Relaxed structures from a DFT study of interstitial O near the interface of amorphous Al2O3 on monolayer MoS2

They can include metastable forms and reference structures, such as a clean host or a free molecule. Learned potentials proposed many of the starting structures, and made any amorphous part.

A periodic cell (Al60H8Mo16O95S32, charge +2), relaxed in r2SCAN+rVV10:
211
Lattice="12.6898 0 0 0 10.9897 0 0 0 19.6064" pbc="T T T"
S 3.696 1.603 1.518
S 6.867 1.604 1.528
S 10.034 1.601 1.538
S 2.103 4.339 1.547
S 5.282 4.343 1.523
S 8.45 4.349 1.535
S 11.629 4.343 1.524
S 0.522 7.088 1.496
S 3.707 7.084 1.504
S 6.871 7.094 1.525
S 10.027 7.104 1.529
S 2.12 9.84 1.516
S 5.29 9.842 1.522
S 8.45 9.846 1.53
S 11.59 9.846 1.533
S 0.494 1.607 1.603
Mo 0.507 8.921 3.048
Mo 2.115 0.684 3.077
Mo 5.278 0.686 3.077
Mo 8.444 0.685 3.088
Mo 11.61 0.675 3.103
Mo 0.518 3.45 3.118
Mo 3.697 3.431 3.085
Mo 6.861 3.434 3.088
Mo 10.042 3.44 3.088
Mo 2.115 6.182 3.061
Mo 5.283 6.174 3.073
Mo 8.446 6.181 3.085
Mo 11.627 6.184 3.064
Mo 3.707 8.912 3.062
Mo 6.869 8.926 3.082
Mo 10.031 8.934 3.094
S 0.526 1.596 4.649
S 3.699 1.593 4.625
S 6.856 1.6 4.642
S 10.031 1.607 4.639
S 5.279 4.349 4.641
S 8.45 4.35 4.644
S 2.122 4.371 4.64
S 11.617 4.376 4.622
S 0.53 7.1 4.607
S 3.699 7.09 4.625
S 6.858 7.095 4.637
S 10.046 7.099 4.629
S 2.103 9.811 4.575
S 5.277 9.84 4.629
S 8.445 9.845 4.648
S 11.633 9.828 4.631
H 2.024 10.608 6.553
H 8.703 5.983 6.887
H 9.163 2.12 7.14
H 3.316 2.334 7.291
O 2.336 2.645 7.301
O 11.388 3.555 7.286
O 10.665 9.178 7.384
O 2.365 10.911 7.407
O 11.789 6.563 7.51
O 8.715 6.603 7.634
Al 10.35 7.544 7.746
O 12.406 0.655 7.775
O 4.784 2.054 7.76
O 0.827 8.914 7.815
O 9.544 1.699 7.916
O 6.728 4.562 8.018
O 1.164 5.353 8.03
Al 1.408 1.321 8.149
O 3.939 4.803 8.097
Al 12.104 4.897 8.074
Al 12.059 9.894 8.139
Al 11.388 2.094 8.221
Al 0.898 7.162 8.247
O 2.812 7.589 8.287
Al 5.325 3.614 8.41
Al 2.291 4.064 8.423
O 4.608 9.895 8.442
Al 2.608 9.401 8.454
O 5.71 7.155 8.603
Al 5.206 0.623 8.692
Al 7.204 6.07 8.659
Al 4.041 6.43 8.766
O 6.87 1.072 9.133
O 0.479 2.761 9.073
Al 8.577 1.441 9.411
Al 5.585 8.742 9.41
O 2.367 1.134 9.624
O 10.483 7.484 9.56
O 11.579 4.924 9.799
O 9.195 7.942 9.821
O 0.313 7.335 9.944
O 12.015 9.916 9.933
O 10.913 1.984 9.983
O 2.594 3.757 10.128
O 9.39 0.07 10.189
O 5.266 3.407 10.204
O 2.19 9.687 10.204
O 6.92 9.346 10.349
O 7.562 6.151 10.394
O 4.867 0.577 10.494
O 3.728 6.161 10.512
Al 1.533 2.383 10.591
O 8.013 2.599 10.661
Al 11.66 3.41 10.723
Al 11.241 0.303 10.8
Al 11.628 6.476 10.754
Al 3.13 0.197 10.942
Al 6.201 1.928 10.891
O 4.665 8.576 10.905
Al 0.614 8.894 10.86
Al 3.956 4.438 11.104
Al 8.262 10.166 11.155
O 0.215 0.896 11.341
Al 8.728 7.292 11.514
Al 3.441 7.552 11.634
O 0.418 3.271 11.782
Al 6.765 5.583 11.832
Al 5.628 9.968 11.785
O 10.184 6.356 11.9
O 7.046 0.226 12.028
O 10.463 3.688 12.032
O 2.577 1.7 12.121
Al 8.78 3.178 12.103
O 1.776 7.958 12.102
O 9.124 8.94 12.085
O 12.52 5.758 12.229
O 5.249 4.951 12.33
O 12.056 8.442 12.254
O 3.903 10.39 12.419
O 10.677 10.882 12.495
O 2.822 4.393 12.62
O 5.84 2.3 12.65
O 7.649 4.343 12.768
O 7.602 6.824 12.829
Al 0.743 1.544 12.889
Al 0.953 4.447 13.073
Al 10.877 5.11 13.065
Al 0.489 7.215 13.117
O 8.802 1.857 13.24
O 6.173 9.061 13.244
Al 10.648 9.189 13.163
O 3.996 7.137 13.326
Al 3.16 2.726 13.605
Al 10.294 1.081 13.708
Al 7.05 1.278 13.654
Al 6.019 3.824 13.73
O 1.388 0.052 13.788
Al 3.127 10.843 13.873
O 11.973 1.584 14.05
Al 3.354 5.601 14.015
O 1.419 2.885 14.105
O 1.53 5.901 14.108
Al 7.986 5.788 14.209
Al 4.868 8.403 14.202
O 12.114 4.407 14.265
O 9.601 5.024 14.308
O 4.273 3.898 14.498
O 12.098 7.192 14.612
O 9.447 8.621 14.569
O 3.698 1.32 14.663
Al 7.427 9.175 14.802
O 11.688 9.753 14.796
O 6.92 10.94 14.842
O 6.828 2.643 14.858
O 6.446 5.274 14.883
O 3.595 9.5 14.937
Al 0.209 10.985 15.075
O 9.761 0.435 15.216
Al 12.54 2.875 15.345
O 5.975 8.263 15.547
Al 0.008 5.686 15.634
O 3.591 5.887 15.83
O 8.346 6.616 15.829
Al 10.008 7.191 15.828
Al 9.869 4.418 16.019
Al 12.503 8.392 15.952
Al 9.964 9.832 16.079
O 0.433 1.329 16.239
O 10.74 2.872 16.162
O 1.061 9.684 16.227
Al 4.399 4.363 16.26
Al 4.038 1.473 16.416
O 0.624 4.155 16.441
O 10.962 5.748 16.399
Al 2.811 9.557 16.513
O 8.197 9.656 16.482
Al 6.984 2.785 16.621
O 0.927 7.04 16.594
Al 7.017 0.057 16.686
Al 9.81 1.449 16.661
Al 7.021 5.541 16.683
O 3.313 3.051 16.827
O 8.301 4.17 16.778
O 10.889 8.41 16.777
O 5.689 1.349 16.916
O 5.864 4.107 17.118
Al 2.586 6.644 17.121
O 2.958 0.233 17.196
O 8.13 1.473 17.157
Al 5.5 8.115 17.235
O 3.571 8.18 17.345
O 10.547 0.06 17.483
Al 1.911 3.86 17.593
Al 1.301 0.814 17.66
O 5.893 9.828 17.727
O 6.227 6.681 17.759
H 11.297 10.94 18.092
O 2.525 5.327 18.232
H 5.316 10.304 18.334
O 1.453 2.396 18.533
H 0.414 9.903 18.765
O 0.359 10.86 18.765
H 0.94 2.412 19.358

A periodic cell (Al60H8Mo16O95S32), relaxed in r2SCAN+rVV10:
211
Lattice="12.6898 0 0 0 10.9897 0 0 0 19.6064" pbc="T T T"
S 3.56 1.756 1.503
S 6.726 1.757 1.504
S 9.894 1.754 1.512
S 1.956 4.491 1.528
S 5.138 4.496 1.503
S 8.308 4.502 1.504
S 11.49 4.497 1.5
S 0.386 7.247 1.478
S 3.564 7.238 1.493
S 6.725 7.249 1.505
S 9.887 7.259 1.497
S 1.989 9.989 1.512
S 5.147 9.993 1.504
S 8.309 9.996 1.507
S 11.45 9.997 1.516
S 0.352 1.766 1.58
Mo 11.486 6.34 3.038
Mo 0.366 9.075 3.04
Mo 1.975 0.842 3.063
Mo 5.143 0.837 3.061
Mo 8.305 0.837 3.064
Mo 11.469 0.829 3.082
Mo 0.374 3.604 3.1
Mo 3.555 3.583 3.07
Mo 6.723 3.585 3.067
Mo 9.9 3.596 3.063
Mo 1.971 6.335 3.051
Mo 5.142 6.325 3.061
Mo 8.31 6.334 3.058
Mo 3.569 9.064 3.058
Mo 6.73 9.078 3.067
Mo 9.891 9.083 3.074
S 3.562 1.745 4.614
S 0.38 1.752 4.639
S 6.722 1.753 4.626
S 9.887 1.764 4.62
S 1.976 4.519 4.635
S 5.14 4.498 4.628
S 8.313 4.505 4.623
S 11.472 4.54 4.613
S 3.556 7.239 4.619
S 6.725 7.244 4.623
S 9.907 7.247 4.61
S 0.38 7.251 4.602
S 1.958 9.973 4.57
S 5.141 9.995 4.622
S 8.308 9.998 4.634
S 11.487 9.985 4.626
H 2.07 10.606 6.57
H 8.718 6.04 6.8
H 9.139 1.876 7.056
H 3.269 2.295 7.309
O 2.298 2.606 7.346
O 11.403 3.511 7.311
O 10.633 9.159 7.487
O 2.374 10.873 7.453
O 8.691 6.55 7.624
O 11.707 6.571 7.614
O 12.415 0.626 7.787
O 4.77 1.992 7.778
O 0.828 8.873 7.841
O 9.542 1.605 7.886
O 6.691 4.491 7.991
O 1.123 5.318 8.028
Al 10.265 7.574 8.046
O 3.907 4.751 8.109
Al 12.045 4.896 8.074
Al 1.401 1.273 8.203
Al 11.348 2.032 8.184
Al 12.057 9.854 8.167
Al 0.857 7.123 8.265
O 2.817 7.542 8.289
Al 5.295 3.559 8.404
O 4.638 9.843 8.439
Al 2.244 4.033 8.455
Al 2.605 9.342 8.459
Al 7.205 5.992 8.612
O 5.709 7.095 8.584
Al 5.232 0.565 8.684
Al 4.04 6.381 8.759
O 6.898 1.024 9.125
O 0.498 2.731 9.169
Al 8.616 1.373 9.408
Al 5.61 8.68 9.393
O 2.388 1.089 9.663
O 9.288 7.75 9.717
O 11.607 4.871 9.823
O 10.778 7.68 9.802
O 10.905 1.93 9.948
O 0.421 7.274 10.003
O 12.135 9.938 9.959
O 9.432 0.007 10.187
O 5.287 3.358 10.205
O 2.626 3.727 10.151
O 2.251 9.63 10.225
O 7.556 6.084 10.35
O 6.95 9.297 10.316
O 4.909 0.523 10.495
O 3.76 6.124 10.52
Al 1.592 2.346 10.638
O 8.053 2.546 10.643
Al 11.768 3.315 10.671
Al 11.282 0.271 10.803
Al 11.688 6.415 10.771
Al 3.179 0.138 10.944
Al 6.242 1.886 10.869
O 4.712 8.529 10.907
Al 0.66 8.854 10.882
Al 3.998 4.402 11.108
Al 8.313 10.072 11.126
O 0.219 0.923 11.376
Al 8.804 7.207 11.412
Al 3.479 7.521 11.635
O 0.488 3.26 11.817
Al 6.81 5.532 11.807
Al 5.686 9.918 11.767
O 10.223 6.248 11.905
O 7.109 0.156 12.015
O 10.552 3.582 12.018
O 9.188 8.85 12.031
O 2.631 1.658 12.149
Al 8.85 3.123 12.071
O 1.834 7.937 12.15
O 5.298 4.901 12.331
O 12.575 5.73 12.263
O 12.125 8.426 12.307
O 3.958 10.343 12.426
O 10.714 10.833 12.501
O 5.896 2.244 12.637
O 2.875 4.359 12.64
O 7.706 4.285 12.731
O 7.675 6.768 12.775
Al 0.778 1.529 12.916
Al 10.934 5.014 13.047
Al 1.009 4.424 13.096
Al 0.535 7.191 13.146
Al 10.657 9.13 13.121
O 8.852 1.809 13.217
O 6.234 9.009 13.229
O 4.056 7.1 13.324
Al 7.111 1.223 13.631
Al 3.21 2.689 13.623
Al 10.343 1.042 13.704
Al 6.081 3.773 13.717
O 1.429 0.019 13.793
Al 3.169 10.806 13.868
Al 3.419 5.566 14.014
O 12.017 1.55 14.075
O 1.475 2.851 14.135
O 1.588 5.867 14.135
Al 8.063 5.735 14.155
Al 4.925 8.373 14.19
O 12.171 4.365 14.286
O 9.654 4.922 14.291
O 4.334 3.852 14.508
O 12.154 7.162 14.648
O 9.503 8.584 14.55
O 3.746 1.275 14.671
O 6.889 2.589 14.842
O 6.526 5.226 14.845
Al 7.492 9.13 14.785
O 6.97 10.892 14.829
O 3.657 9.47 14.936
O 11.716 9.735 14.857
Al 0.264 10.941 15.093
O 9.79 0.412 15.209
Al 12.591 2.836 15.368
O 6.032 8.231 15.535
Al 0.058 5.648 15.651
O 3.662 5.858 15.818
O 8.416 6.563 15.782
Al 10.072 7.154 15.813
Al 9.917 4.369 16.01
Al 12.553 8.356 15.989
Al 10.04 9.798 16.056
O 10.796 2.829 16.186
O 1.136 9.627 16.206
O 0.499 1.29 16.25
Al 4.429 4.32 16.275
Al 4.09 1.421 16.422
O 11.005 5.7 16.393
O 0.672 4.117 16.467
Al 2.876 9.517 16.514
O 8.261 9.613 16.461
Al 7.034 2.735 16.605
Al 7.08 5.491 16.637
O 0.98 6.992 16.626
Al 7.076 0.007 16.674
Al 9.859 1.403 16.666
O 3.357 2.995 16.828
O 8.35 4.12 16.765
O 10.928 8.359 16.791
O 5.744 1.298 16.904
O 5.915 4.06 17.086
Al 2.652 6.604 17.113
O 3.008 0.188 17.209
O 8.177 1.427 17.156
Al 5.566 8.065 17.223
O 3.637 8.136 17.335
O 10.599 0.013 17.47
Al 1.966 3.812 17.61
Al 1.358 0.782 17.677
O 6.292 6.625 17.717
O 5.959 9.773 17.722
H 11.368 10.877 18.062
O 2.641 5.27 18.198
H 5.458 10.209 18.421
O 1.511 2.357 18.55
O 0.331 10.836 18.697
H 0.52 9.95 19.006
H 0.986 2.362 19.375

A periodic cell (Al60H8Mo16O95S32, charge +2), relaxed in r2SCAN+rVV10:
211
Lattice="12.6898 0 0 0 10.9897 0 0 0 19.6064" pbc="T T T"
S 5.402 4.196 1.65
S 3.821 6.942 1.638
S 5.408 9.696 1.637
S 10.156 1.443 1.66
S 0.629 1.456 1.716
S 3.813 1.455 1.65
S 6.996 1.456 1.657
S 2.234 4.213 1.664
S 8.56 4.207 1.652
S 11.75 4.215 1.707
S 6.99 6.944 1.653
S 0.637 6.959 1.658
S 10.152 6.961 1.67
S 2.228 9.694 1.65
S 8.576 9.702 1.662
S 11.722 9.691 1.683
Mo 2.235 0.531 3.217
Mo 5.405 0.535 3.202
Mo 8.572 0.537 3.227
Mo 11.738 0.535 3.231
Mo 0.673 3.286 3.249
Mo 3.82 3.289 3.215
Mo 6.984 3.288 3.219
Mo 10.126 3.276 3.216
Mo 2.233 6.049 3.209
Mo 5.399 6.025 3.207
Mo 8.571 6.03 3.219
Mo 11.743 6.077 3.243
Mo 0.642 8.783 3.218
Mo 3.825 8.774 3.193
Mo 6.987 8.784 3.205
Mo 10.145 8.784 3.236
S 11.729 4.2 4.696
S 0.651 1.443 4.79
S 3.825 1.441 4.757
S 6.976 1.451 4.778
S 10.163 1.46 4.78
S 2.254 4.236 4.772
S 5.4 4.2 4.774
S 8.559 4.201 4.787
S 0.66 6.97 4.787
S 3.824 6.955 4.765
S 6.976 6.952 4.762
S 10.14 6.962 4.791
S 2.246 9.675 4.752
S 5.399 9.694 4.758
S 8.554 9.699 4.788
S 11.745 9.696 4.787
O 11.666 4.07 6.201
H 8.221 7.047 6.811
H 3.023 0.15 7.064
O 2.322 2.644 7.336
H 3.318 2.349 7.386
H 9.412 0.158 7.607
O 2.224 10.936 7.567
O 4.754 2.166 7.735
O 8.461 6.929 7.743
O 9.477 1.109 7.8
O 11.521 6.424 7.767
O 0.531 8.806 7.828
O 10.376 9.113 7.82
O 12.25 0.509 7.87
Al 11.136 1.905 7.94
O 3.97 4.965 7.916
O 1.022 5.345 7.876
O 6.741 4.618 8.002
Al 2.341 4.244 8.139
Al 11.983 4.638 8.133
O 4.966 10.098 8.096
Al 1.189 1.462 8.172
O 10.241 3.534 8.186
Al 10.142 7.45 8.24
O 2.697 7.648 8.231
O 12.645 2.857 8.34
Al 5.317 3.73 8.333
Al 0.544 7.037 8.253
Al 11.854 9.819 8.31
Al 2.166 9.319 8.37
O 5.66 7.241 8.483
Al 5.304 0.74 8.602
Al 7.107 6.138 8.657
Al 4 6.577 8.673
O 6.877 1.279 9.161
Al 5.626 8.892 9.157
Al 8.593 1.666 9.394
O 10.293 2.69 9.459
O 1.951 1.394 9.779
O 2.582 4.017 9.843
O 11.744 4.78 9.935
O 10.028 7.119 9.946
O 0.162 7.295 9.989
O 5.276 3.555 10.148
O 1.993 9.755 10.103
O 11.956 9.889 10.118
O 6.912 9.465 10.186
O 9.347 0.3 10.337
O 4.701 0.681 10.351
O 3.781 6.278 10.445
O 7.463 6.298 10.397
O 4.6 8.743 10.608
O 7.961 2.734 10.707
Al 2.966 0.189 10.785
Al 11.62 3.221 10.798
Al 11.49 6.348 10.78
Al 6.198 2.044 10.858
Al 2.057 2.767 10.915
Al 0.528 8.794 10.916
Al 10.961 0.015 11.014
Al 4.02 4.558 10.968
Al 8.161 10.223 11.118
O 11.922 1.439 11.27
Al 8.857 7.207 11.362
Al 3.471 7.723 11.509
Al 5.54 10.054 11.6
O 0.529 3.283 11.75
O 9.14 8.922 11.819
O 6.932 0.335 11.907
Al 6.672 5.777 11.881
O 1.789 8.007 12.01
O 10.446 3.68 12.09
O 2.324 1.356 12.154
Al 8.725 3.266 12.162
O 3.038 3.694 12.178
O 10.188 6.384 12.219
O 12.487 5.713 12.301
O 3.809 10.323 12.279
O 5.097 5.162 12.415
O 12.083 8.413 12.373
O 5.774 2.382 12.614
O 7.525 4.43 12.723
O 10.58 10.712 12.711
Al 0.495 1.59 12.774
O 7.653 6.912 12.823
Al 0.887 4.44 13.118
Al 0.613 7.143 13.083
Al 10.536 8.975 13.136
O 6.182 9.187 13.068
O 8.732 1.857 13.207
Al 10.858 5.069 13.182
O 4.082 7.381 13.17
Al 6.975 1.315 13.598
O 1.937 5.784 13.607
Al 2.898 10.93 13.626
O 1.106 0.008 13.663
Al 10.199 1.079 13.745
Al 3.132 2.739 13.673
Al 5.95 3.853 13.749
Al 3.738 5.766 13.886
O 11.846 1.688 14.046
O 1.372 2.906 14.077
Al 4.836 8.682 14.058
Al 7.966 5.794 14.164
O 9.494 4.842 14.34
O 12.131 4.462 14.385
O 4.168 3.988 14.482
O 9.4 8.517 14.52
O 3.617 1.282 14.564
O 12.409 7.128 14.675
Al 7.429 9.19 14.7
O 6.763 2.655 14.828
O 6.386 5.315 14.807
O 3.489 9.643 14.793
O 6.936 10.956 14.77
O 11.584 9.727 14.967
Al 0.142 10.93 15.102
O 9.717 0.486 15.275
Al 12.457 2.862 15.396
O 5.92 8.388 15.412
O 3.679 6.098 15.663
O 8.232 6.568 15.829
Al 12.524 5.675 15.863
Al 9.8 7.248 15.982
Al 12.482 8.362 16.005
Al 9.713 4.392 16.068
Al 10.004 9.871 16.088
O 0.388 1.304 16.233
O 1.056 9.636 16.167
Al 3.981 1.428 16.317
O 10.67 2.898 16.261
Al 4.127 4.475 16.39
O 10.792 5.778 16.411
Al 2.799 9.605 16.403
O 8.206 9.628 16.398
Al 6.999 0.037 16.625
Al 6.85 2.765 16.603
O 0.51 4.134 16.562
Al 6.861 5.505 16.619
Al 9.741 1.459 16.738
O 3.169 2.946 16.683
O 5.625 1.31 16.825
O 8.146 4.15 16.812
O 0.882 6.954 16.784
O 10.835 8.374 16.828
O 5.693 4.093 17.018
Al 2.633 6.697 16.981
Al 5.457 8.148 17.103
O 2.913 0.229 17.155
O 8.041 1.468 17.16
O 3.549 8.245 17.245
O 10.491 0.059 17.535
Al 1.878 3.76 17.575
O 6.093 6.688 17.644
Al 1.274 0.789 17.666
O 5.903 9.821 17.665
O 2.875 5.166 17.822
H 11.25 10.915 18.135
H 5.368 10.274 18.326
O 1.44 2.355 18.574
O 0.295 10.827 18.714
H 0.497 9.943 19.022
H 1.034 2.325 19.459

A periodic cell (Al60H8Mo16O95S32, charge +2), relaxed in r2SCAN+rVV10:
211
Lattice="12.6898 0 0 0 10.9897 0 0 0 19.6064" pbc="T T T"
S 3.677 1.597 1.599
S 6.857 1.6 1.596
S 10.021 1.587 1.611
S 2.084 4.347 1.618
S 5.262 4.343 1.592
S 8.425 4.352 1.595
S 0.509 7.11 1.589
S 3.689 7.089 1.586
S 6.854 7.091 1.601
S 10.011 7.113 1.605
S 2.105 9.841 1.605
S 5.272 9.837 1.592
S 8.438 9.842 1.605
S 11.584 9.845 1.629
S 0.483 1.606 1.685
S 11.614 4.351 1.657
Mo 5.271 0.68 3.148
Mo 2.097 6.192 3.149
Mo 3.689 8.917 3.149
Mo 2.099 0.675 3.169
Mo 8.432 0.678 3.165
Mo 11.597 0.677 3.193
Mo 0.529 3.432 3.22
Mo 3.683 3.433 3.161
Mo 6.845 3.433 3.157
Mo 9.983 3.42 3.167
Mo 5.266 6.17 3.155
Mo 8.436 6.177 3.162
Mo 11.607 6.23 3.167
Mo 0.508 8.932 3.156
Mo 6.854 8.925 3.158
Mo 10.012 8.933 3.181
S 11.565 4.382 4.638
S 3.696 1.586 4.7
S 6.843 1.598 4.718
S 10.006 1.594 4.731
S 5.266 4.343 4.717
S 8.414 4.347 4.728
S 2.124 4.382 4.722
S 0.526 7.116 4.716
S 3.686 7.093 4.713
S 6.845 7.093 4.716
S 10.014 7.109 4.726
S 2.104 9.818 4.703
S 5.266 9.841 4.711
S 8.422 9.844 4.734
S 11.614 9.835 4.738
S 0.516 1.581 4.754
O 11.412 4.406 6.156
H 2.98 0.358 6.844
H 8.387 7.164 6.793
H 9.012 2.343 7.163
H 3.429 2.427 7.341
O 2.442 2.745 7.273
O 2.312 0.132 7.5
O 11.798 6.68 7.606
O 4.864 2.212 7.686
O 1.308 5.545 7.734
O 8.615 7.002 7.72
O 10.601 9.207 7.688
Al 12.315 4.926 7.752
O 12.3 0.716 7.944
O 9.488 2.04 7.943
O 6.863 4.669 7.91
O 4.118 5.013 7.914
O 0.788 9.032 7.856
O 0.02 3.12 7.962
Al 1.246 1.588 8.068
Al 2.493 4.312 8.101
Al 0.833 7.268 8.221
Al 10.342 7.588 8.178
Al 5.455 3.769 8.303
O 2.821 7.746 8.281
Al 12.02 9.969 8.262
O 4.656 10.069 8.337
Al 11.265 2.157 8.388
Al 2.5 9.523 8.393
O 5.731 7.28 8.517
Al 5.236 0.771 8.63
Al 7.222 6.189 8.588
Al 4.076 6.601 8.7
O 6.877 1.152 9.164
Al 5.565 8.872 9.29
Al 8.638 1.422 9.491
O 11.838 5.023 9.534
O 1.883 1.469 9.741
O 11.056 3.816 9.734
O 2.683 4.009 9.797
O 10.154 7.232 9.881
O 10.668 1.64 9.99
O 0.312 7.321 9.951
O 5.417 3.625 10.128
O 2.127 9.841 10.146
O 12.023 9.9 10.073
O 9.229 10.855 10.158
O 4.636 0.941 10.317
O 7.561 6.205 10.333
O 6.857 9.344 10.329
O 3.785 6.256 10.453
O 8.039 2.546 10.746
Al 11.571 6.437 10.742
Al 3.03 0.281 10.831
Al 6.179 2.007 10.838
O 4.6 8.663 10.757
Al 10.959 0.057 10.884
Al 2.036 2.81 10.874
Al 0.59 8.854 10.873
Al 4.082 4.544 10.954
Al 11.631 2.709 11.095
Al 8.18 10.03 11.227
Al 8.932 7.073 11.288
O 12.288 1.085 11.634
Al 3.448 7.641 11.572
O 0.522 3.316 11.658
Al 6.768 5.625 11.812
Al 5.631 9.835 11.799
O 9.152 8.726 11.902
O 6.95 0.152 12.041
O 10.186 6.025 11.96
O 1.788 8.042 12.056
O 2.434 1.435 12.156
Al 8.754 3.104 12.219
O 2.997 3.789 12.181
O 12.523 5.673 12.238
O 10.52 3.338 12.331
O 12.022 8.308 12.288
O 3.965 10.413 12.316
O 5.172 5.099 12.388
O 5.775 2.306 12.607
O 10.414 10.703 12.603
O 7.571 4.294 12.724
O 7.73 6.761 12.762
Al 0.712 1.423 12.943
Al 0.958 4.381 13.061
Al 10.915 4.928 13.125
Al 0.596 7.107 13.058
Al 10.543 8.992 13.117
O 4.073 7.28 13.219
O 6.246 8.973 13.235
O 8.707 1.752 13.314
Al 6.965 1.201 13.648
Al 3.22 2.639 13.58
O 1.915 5.76 13.647
Al 5.99 3.788 13.746
Al 10.251 1.022 13.751
Al 3.106 10.792 13.758
O 1.339 10.915 13.802
Al 3.712 5.656 13.887
O 1.437 2.827 14.042
O 11.962 1.481 14.179
Al 8.012 5.733 14.155
Al 4.915 8.429 14.223
O 12.198 4.379 14.348
O 9.569 4.842 14.326
O 4.195 3.92 14.456
O 3.731 1.232 14.594
O 12.397 7.074 14.644
O 9.45 8.492 14.557
O 6.445 5.244 14.812
Al 7.476 9.109 14.815
O 6.723 2.564 14.85
O 3.615 9.501 14.89
O 11.669 9.678 14.903
O 6.924 10.86 14.859
Al 0.203 10.909 15.142
O 9.76 0.401 15.277
Al 12.518 2.79 15.418
O 6.007 8.255 15.567
O 3.742 6.032 15.662
Al 12.585 5.609 15.811
O 8.291 6.521 15.826
Al 9.776 4.339 16.047
Al 9.879 7.178 15.962
Al 12.543 8.305 15.969
Al 10.061 9.802 16.084
O 10.722 2.836 16.235
O 1.103 9.576 16.231
O 0.497 1.27 16.294
Al 4.06 1.373 16.351
Al 4.186 4.405 16.387
O 10.863 5.709 16.41
O 0.571 4.078 16.545
Al 2.851 9.523 16.479
O 8.271 9.575 16.473
Al 6.9 2.702 16.617
Al 6.924 5.449 16.629
Al 9.798 1.394 16.725
O 3.234 2.885 16.697
O 0.949 6.888 16.718
Al 7.051 10.964 16.701
O 8.206 4.086 16.783
O 10.913 8.319 16.805
O 5.687 1.249 16.916
O 5.75 4.039 17.025
Al 2.686 6.624 16.98
O 2.994 0.162 17.189
O 8.107 1.418 17.175
Al 5.527 8.063 17.248
O 3.603 8.156 17.321
O 10.591 0.011 17.514
Al 1.932 3.7 17.567
Al 1.366 0.743 17.716
O 6.184 6.591 17.734
O 2.927 5.104 17.824
O 5.968 9.751 17.771
H 11.328 10.886 18.142
H 5.432 10.218 18.422
O 1.528 2.319 18.608
O 0.383 10.801 18.78
H 0.504 9.863 18.933
H 1.041 2.319 19.455
